Calculated properties

RPBE on rescaled PBEsol geometries gives a kink in a step parallel to the [001] direction on the (110) facet of Ta (tantalum) (Im3̄m) (modeled as a stepped and kinked (14 7 1̄) surface, not reconstructed, inter-kink distance = 11.5 Å, terrace width = 7.0 Å) (remark: the same calculation in r2SCAN+rVV10 missed its lab check) a kink creation energy of 262 meV, an average thermal kink spacing estimated at 25 °C for non-interacting kinks of 4300 nm, an average thermal kink spacing estimated at 200 °C for non-interacting kinks of 100 nm and an average thermal kink spacing estimated at 400 °C for non-interacting kinks of 15 nm.